r²SCAN predicts that a Ga atom (bonded to 4 O at 1.81 to 1.91 Å) in amorphous 1:3:2 indium-gallium-zinc oxide (defect-free, quenched sample 4) (remark: such values missed their lab check; a learned potential made the glass; the sign means little, as η is near 1) has a quadrupole coupling C_Q of ⁷¹Ga of -15.0 MHz and a field-gradient asymmetry η of 0.98. r²SCAN gives a Ga atom (bonded to 4 O; 2.85 Å from the defect) at interstitial H (charge +1; as a hydroxyl; nearest metals Ga at 2.3 Å, In at 2.7 Å, In at 2.8 Å, Ga at 2.8 Å and In at 3.0 Å) in non-crystalline InGaZnO<sub>4</sub> (remark: such values missed their lab check; a learned potential made the glass) a quadrupole coupling C_Q of ⁷¹Ga of -19.6 MHz and a field-gradient asymmetry η of 0.22. LAK on r2SCAN geometries gives a Ga atom (bonded to 4 O; 3.69 Å from the defect) at interstitial H (charge -1; as H on metal; nearest metals Zn at 1.7 Å, In at 1.9 Å, In at 3.0 Å, In at 3.3 Å and Ga at 3.4 Å) in amorphous 3:1:1 indium-gallium-zinc oxide (remark: such values missed their lab check; a learned potential made the glass; usually not the lowest form at this charge) a quadrupole coupling C_Q of ⁷¹Ga of 29.2 MHz. HSE06 on r2SCAN geometries gives a Ga atom (neighbours O at 1.86, 1.87, 1.88 and 1.89 Å; nearest metal Ga at 2.91 Å; 2.47 Å from the defect) at interstitial H (charge +1; as a hydroxyl; nearest metals Ga at 2.5 Å, In at 2.6 Å, In at 2.6 Å, In at 2.9 Å and In at 2.9 Å) in amorphous In-Ga mixed oxide with a molar In-to-Ga ratio of 1:2 (remark: such values missed their lab check; a learned potential made the glass; includes a lasting rearrangement of the glass) a quadrupole coupling C_Q of ⁷¹Ga of -7.1 MHz and a field-gradient asymmetry η of 0.56. LAK on r2SCAN geometries predicts that a Ga atom (bonded to 4 O; 3.80 Å from the defect) at an O vacancy holding one H (charge -1; as H on metal; the missing O was bonded to 3 Ga; nearest metals Ga at 1.6 Å, Ga at 1.8 Å, Ga at 2.1 Å, Ga at 3.4 Å and Ga at 3.4 Å) in amorphous Ga-Zn mixed oxide with a molar Ga-to-Zn ratio of 5:1 (remark: such values missed their lab check; a learned potential made the glass; metals trap two of the electrons, and in HSE06 such forms are almost never as stable as charge +1) has a quadrupole coupling C_Q of ⁷¹Ga of -19.5 MHz. LAK on r2SCAN geometries predicts that a Ga atom (bonded to 5 O; 3.97 Å from the defect) at an O vacancy holding one H (charge +1; as H on metal; the missing O was bonded to 1 In and 2 Ga; nearest metals Ga at 1.9 Å, In at 2.5 Å, Ga at 2.9 Å, Ga at 2.9 Å and Ga at 3.3 Å) in amorphous 1:4:1 indium-gallium-zinc oxide (remark: such values missed their lab check; a learned potential made the glass) has a quadrupole coupling C_Q of ⁷¹Ga of -10.8 MHz. LAK on r2SCAN geometries gives a Ga atom (bonded to 5 O; to 4 O without the defect; 2.56 Å from the defect) at interstitial H (charge -1; as a hydroxyl; nearest metals Ga at 2.6 Å, Ga at 2.6 Å, Ga at 2.8 Å, Ga at 2.8 Å and Ga at 2.9 Å) in non-crystalline Ga<sub>2</sub>O<sub>3</sub> (remark: such values missed their lab check; a learned potential made the glass; metals trap two of the electrons, and in HSE06 such forms are almost never as stable as charge +1) a quadrupole coupling C_Q of ⁷¹Ga of 15.5 MHz. HSE06 on r2SCAN geometries gives a Ga atom (bonded to 4 O; 3.56 Å from the defect) at interstitial H (charge -1; as a hydroxyl; nearest metals Ga at 2.5 Å, Ga at 2.6 Å, Ga at 2.9 Å, Ga at 3.0 Å and Zn at 3.2 Å) in amorphous In-Ga-Zn oxide (In:Ga:Zn = 1:2:1) (remark: such values missed their lab check; a learned potential made the glass; metals trap two of the electrons, and in HSE06 such forms are almost never as stable as charge +1) a quadrupole coupling C_Q of ⁷¹Ga of 14.9 MHz. r²SCAN gives a Ga atom (bonded to 4 O at 1.81 to 1.86 Å) in amorphous Ga-Zn oxide (Ga:Zn = 1:1) (defect-free, quenched sample 1) (remark: such values missed their lab check; a learned potential made the glass) a quadrupole coupling C_Q of ⁷¹Ga of -8.8 MHz and a field-gradient asymmetry η of 0.81. r²SCAN predicts that a Ga atom (bonded to 4 O; 2.64 Å from the defect) at an O vacancy (charge +2; the missing O was bonded to 3 Ga; nearest metals Ga at 2.4 Å, Ga at 2.5 Å, Ga at 2.6 Å, Ga at 2.8 Å and Zn at 3.0 Å) in amorphous Ga-Zn mixed oxide with a molar Ga-to-Zn ratio of 2:1 (remark: such values missed their lab check; a learned potential made the glass; includes a lasting rearrangement of the glass) has a quadrupole coupling C_Q of ⁷¹Ga of 22.1 MHz and a field-gradient asymmetry η of 0.38. HSE06 on r2SCAN geometries gives a Ga atom (bonded to 4 O; 3.11 Å from the defect) at interstitial H (charge -1; as H on metal; nearest metals Ga at 1.6 Å, Ga at 2.6 Å, Ga at 3.1 Å, Ga at 3.2 Å and Ga at 3.3 Å) in amorphous In-Ga mixed oxide with a molar In-to-Ga ratio of 1:5 (remark: such values missed their lab check; a learned potential made the glass; usually not the lowest form at this charge) a quadrupole coupling C_Q of ⁷¹Ga of -10.5 MHz. r²SCAN predicts that a Ga atom (bonded to 4 O; 3.56 Å from the defect) (the higher in coupling of 2 such) at an O vacancy holding one H (charge +1; as H on metal; the missing O was bonded to 1 In and 2 Ga; nearest metals Ga at 2.1 Å, Ga at 2.4 Å, In at 2.7 Å, Zn at 3.2 Å and Zn at 3.2 Å) in amorphous 2:1:2 indium-gallium-zinc oxide (remark: such values missed their lab check; a learned potential made the glass; the sign means little, as η is near 1) has a quadrupole coupling C_Q of ⁷¹Ga of 16.7 MHz and a field-gradient asymmetry η of 0.97. LAK on r2SCAN geometries predicts that a Ga atom (bonded to 5 O; 3.93 Å from the defect) at interstitial H (charge +1; as a hydroxyl; nearest metals Ga at 2.4 Å, In at 2.6 Å, Ga at 2.9 Å, In at 3.0 Å and In at 3.2 Å) in amorphous In-Ga oxide (In:Ga = 1:1) (remark: such values missed their lab check; a learned potential made the glass) has a quadrupole coupling C_Q of ⁷¹Ga of -14.1 MHz. r²SCAN predicts that a Ga atom (bonded to 4 O; 3.53 Å from the defect) at an O vacancy holding one H (charge +1; as H on metal; the missing O was bonded to 1 In and 2 Ga; nearest metals Ga at 2.0 Å, In at 2.0 Å, Ga at 2.4 Å, Ga at 3.5 Å and Zn at 3.5 Å) in amorphous 2:3:1 indium-gallium-zinc oxide (remark: such values missed their lab check; a learned potential made the glass) has a quadrupole coupling C_Q of ⁷¹Ga of 9.2 MHz and a field-gradient asymmetry η of 0.12. LAK on r2SCAN geometries gives a Ga atom (bonded to 4 O; 3.55 Å from the defect) at interstitial H (charge -1; as H on metal; nearest metals Zn at 1.6 Å, Zn at 1.8 Å, Zn at 1.9 Å, Zn at 3.3 Å and Zn at 3.4 Å) in amorphous Ga-Zn mixed oxide with a molar Ga-to-Zn ratio of 1:5 (remark: such values missed their lab check; a learned potential made the glass; usually not the lowest form at this charge) a quadrupole coupling C_Q of ⁷¹Ga of -22.5 MHz. HSE06 on r2SCAN geometries gives a Ga atom (neighbours O at 1.83, 1.93, 2.03 and 2.11 Å; H at 1.62 Å; nearest metal In at 3.10 Å; 1.62 Å from the defect) at an O vacancy holding two H (charge 0; as two H on metals; the missing O was bonded to 3 In and 1 Ga; nearest metals Ga at 1.9 Å, In at 2.2 Å, In at 2.3 Å, In at 2.5 Å and In at 3.4 Å) in amorphous In-Ga mixed oxide with a molar In-to-Ga ratio of 2:1 (remark: such values missed their lab check; a learned potential made the glass) a quadrupole coupling C_Q of ⁷¹Ga of -20.0 MHz and a field-gradient asymmetry η of 0.78. LAK on r2SCAN geometries gives a Ga atom (bonded to 5 O; 3.51 Å from the defect) at an O vacancy (charge +2; the missing O was bonded to 1 In, 1 Ga and 2 Zn; nearest metals Zn at 2.6 Å, Zn at 2.9 Å, Ga at 3.1 Å, In at 3.1 Å and In at 3.4 Å) in amorphous 3:1:2 indium-gallium-zinc oxide (remark: such values missed their lab check; a learned potential made the glass; includes a lasting rearrangement of the glass) a quadrupole coupling C_Q of ⁷¹Ga of -23.8 MHz. r2SCAN with semicore states predicts that a Ga atom (bonded to 4 O at 1.80 to 1.90 Å) in amorphous 2:2:1 indium-gallium-zinc oxide (defect-free, quenched sample 4) (remark: such values missed their lab check; a learned potential made the glass) has a quadrupole coupling C_Q of ⁷¹Ga of 14.1 MHz. r²SCAN gives a Ga atom (bonded to 5 O at 1.83 to 2.01 Å) in amorphous In-Ga-Zn oxide (In:Ga:Zn = 4:2:3) (defect-free, quenched sample 5) (remark: such values missed their lab check; a learned potential made the glass) a quadrupole coupling C_Q of ⁷¹Ga of 9.2 MHz and a field-gradient asymmetry η of 0.83. HSE06 on r2SCAN geometries predicts that a Ga atom (with a share of the trapped electrons; neighbours O at 1.82, 1.96 and 1.97 Å; nearest metal Ga at 2.42 Å; 1.64 Å from the defect) at an O vacancy (charge 0; the missing O was bonded to 2 Ga and 2 Zn; nearest metals Ga at 1.6 Å, Ga at 1.7 Å, Zn at 2.6 Å, Zn at 2.8 Å and Zn at 3.3 Å) in amorphous Ga-Zn mixed oxide with a molar Ga-to-Zn ratio of 1:2 (remark: such values missed their lab check; a learned potential made the glass; includes a lasting rearrangement of the glass; the sign means little, as η is near 1) has a quadrupole coupling C_Q of ⁷¹Ga of -21.0 MHz and a field-gradient asymmetry η of 0.93. r²SCAN gives a Ga atom (bonded to 4 O at 1.85 to 1.89 Å) in amorphous 1:1:2 indium-gallium-zinc oxide (defect-free, quenched sample 4) (remark: such values missed their lab check; a learned potential made the glass) a quadrupole coupling C_Q of ⁷¹Ga of 7.5 MHz and a field-gradient asymmetry η of 0.50. r²SCAN gives a Ga atom (bonded to 4 O; 3.41 Å from the defect) at an O vacancy (charge 0; the missing O was bonded to 2 In and 1 Ga; nearest metals In at 1.8 Å, In at 2.3 Å, Ga at 2.6 Å, Ga at 3.0 Å and Ga at 3.3 Å) in amorphous 3:2:1 indium-gallium-zinc oxide (remark: such values missed their lab check; a learned potential made the glass; it may ionize in a larger cell; the sign means little, as η is near 1) a quadrupole coupling C_Q of ⁷¹Ga of -9.1 MHz and a field-gradient asymmetry η of 0.93.